Crystal  Symmetry  System  Theory  Remark  Result
CCl3F3Si  C2/m  [100] axis strained uniaxially by +1.6%  r2SCAN0  -  computed smallest direct gap 9.078 eV
Ag10Te4SeS  C2  at 6 GPa  PBEsol  -  volume 21.2 Å³/atom
SnGeSi6  I-4  +2.4% biaxial strain in the (100) plane  CAM-B3LYP  -  computed smallest direct gap 3.596 eV
CuMg4Pd3  Cmcm  -  r2SCAN+D3(BJ)+SOC  doubtful: it includes the strain energy of another functional's geometry  energy relative to the I4/mmm order 0.767 meV/atom
CaLi2Mg2N6Si2Sr  C2  -  MACE-MPA-0+D3(BJ) (machine-learned potential)  -  formation energy -1.19 eV/atom
AuO3Se  P21/m  -  PBEsol  -  mean distance from the Au site to its first shell of neighbours 2.437 Å
MnSe4TeZn4  I-4  in the unit cell of Cd4MnSe4Te  r2SCAN+rVV10  -  largest spin moment on one atom 4.610 μB
NO2SiY  Imma  -  LDA  -  computed band gap 2.35 eV